W3GeSi5 (space group Fmm2), 12 GPa / DFT (r2SCAN) (remark: doubtful: the average over energy may be far from the value at the Fermi level itself, and can even change the other way) / DOS within ~0.2 eV of EF 0.068 states/eV per atom
ZrSi2 (space group Fm-3m) / DFT (PBE) / DOS within ~0.2 eV of EF 0.934 states/eV per atom / average electron speed at the Fermi level 4.609 10⁵ m/s / energy relative to the Cmcm phase 872.7 meV per atom
2H-tantalum disulphide (space group P6_3/mmc) / DFT-LDA / DOS within ~0.2 eV of EF 0.757 states/eV per atom
AlGa2InSe6 (space group R3) / DFT (PBE) (remark: doubtful) / DOS within ~0.2 eV of EF 0.013 states/eV per atom
GaZr2 (space group I4/mcm) / DFT (PBE) / DOS within ~0.2 eV of EF 0.929 states/eV per atom
nickel hexathiohypodiphosphate (NiPS3) (space group C2/m), +3.6% axial strain along [010] at fixed cross-section / PBE+D3(BJ) (remark: not the ground state; doubtful: the average over energy may be far from the value at the Fermi level itself, and can even change the other way) / DOS within ~0.2 eV of EF 0.275 states/eV per atom
CoPdOSe (space group R3m), -1.5% uniaxial strain parallel to [0001] / DFT (PBEsol) / DOS within ~0.2 eV of EF 0.641 states/eV per atom / average electron speed at the Fermi level 2.127 10⁵ m/s / strain energy per atom 2.577 meV per atom / σ (uniaxial, tension positive) -4.411 GPa
AgAl3 (space group Pm-3m) / DFT (PBE) / DOS within ~0.2 eV of EF 0.348 states/eV per atom / average electron speed at the Fermi level 12.94 10⁵ m/s / ħω_p (directional average) 10.27 eV / direction-averaged resistivity scaling figure of merit (ρ0λ) 6.700 10⁻¹⁶ Ω m²
BaPbNb2O6 (space group P4mm) / DFT (PBE) / DOS within ~0.2 eV of EF 0.293 states/eV per atom
ZnCdSe2 (space group R-3m) / vdW-DF-C09 (remark: doubtful) / DOS within ~0.2 eV of EF 0.199 states/eV per atom
In2O (space group Pn-3m) / DFT (PBEsol) / DOS within ~0.2 eV of EF 0.509 states/eV per atom / elastic tensor component C11 75.48 GPa / elastic tensor component C12 47.91 GPa / elastic tensor component C44 -8.54 GPa
CuPd3 (space group Cmmm), (001) in-plane biaxial strain of -0.8% / PW91 / DOS within ~0.2 eV of EF 1.070 states/eV per atom / average electron speed at the Fermi level 3.395 10⁵ m/s